With r2SCAN meta-GGA, we obtain for a Sn-on-Si substitution next to a P-on-Si substitution (Sn_{Si}–P_{Si}) in alpha-quartz silicon dioxide (net charge +1 e) (remark: such values missed their lab check) an O 1s EB(defective) − EB(pristine) in the initial-state picture for an atom 3.1 Å from the defect centre of 0.99 eV, a Si 2p EB(defective) − EB(pristine) in the initial-state picture for an atom 3.5 Å from the defect centre of 1.28 eV, a Si 2p EB(defective) − EB(pristine) in the initial-state picture for an atom 3.6 Å from the defect centre of 0.54 eV, a Si 2p EB(defective) − EB(pristine) in the initial-state picture for an atom 3.8 Å from the defect centre of 1.28 eV, a Si 2p EB(defective) − EB(pristine) in the initial-state picture for an atom 4.0 Å from the defect centre of 0.54 eV and a Si 2p EB(defective) − EB(pristine) in the initial-state picture for an atom 4.1 Å from the defect centre of 1.16 eV.